- PtRh (R-3m): BEEF-vdW volume 15.1 A^3/atom
- TiMoN2 (Amm2): PET-OMat-S (machine-learned potential) compression modulus 316 GPa
- ZnSnAsSb (R3m): optB88-vdW E_form -0.08 eV per atom
- BAlNAs (R3m): r2SCAN volume 12.9 A^3/atom
- La2YC3O9F3 (Amm2): SevenNet-0 (machine-learned potential) (remark: doubtful: the cell and its end members may not have kept one structure) energy relative to the composition-weighted average of LaCO3F and YCO3F in their P-62m forms 5.978 meV per atom
- CaLuGaSi (Amm2), constrained to the CaLaGaSi lattice: mBEEF theoretical E_gap 0.00 eV
- HfPd2P2 (P-3m1): r2SCAN volume 16.4 A^3/atom
- PbHgSSe (P3m1): PBEsol volume 27.6 A^3/atom
- ordered In0.75Ga0.25Te0.25Se0.25S0.5 (Pm): r2SCAN mean nearest-neighbour (NN) distance of sulfur for a coordination number of 3 2.468 Å, mean nearest-neighbour (NN) distance of selenium for a coordination number of 3 2.686 Å
- AlBNP (Pmm2), under biaxial strain of -3% in the (010) plane: r²SCAN+D4 (remark: doubtful) E_strained − E_unstrained 15.21 meV per atom
- HfMo3S5Te3 (P3m1): rVV10 volume 22.0 A^3/atom
- K2MgH3F (Immm), pressure: 6 GPa: PBEsol volume 13.2 A^3/atom
- ordered In0.4Ga0.6N (R3m): r2SCAN electron effective mass 0.09 m_e
- CdCuSb2 (Amm2): PBEsol Poisson's ratio (Hill) 0.353, polycrystalline P-wave velocity 2.852 km s⁻¹, polycrystalline shear wave velocity 1.359 km s⁻¹, elastic Debye temperature θD 157.4 K
- Ag2HgSnS3Te (Cm): LDA (remark: doubtful: it includes the strain energy of another functional's geometry) E_form -0.21 eV per atom
- CrPb2 (P6222): r²SCAN+rVV10 (remark: not the ground state; doubtful: it includes the strain energy of another functional's geometry) E_form 0.34 eV per atom